First-principles data

Task: estimate the SevenNet-l3i5 (machine-learned potential) result for AgAu2Mn (I-4m2).
Answer: ΔEf -0.03 eV/atom

Q: What does DFT (PBEsol) give for Y4CoAg (C2/c)?
A: The ΔEf is -0.18 eV/atom.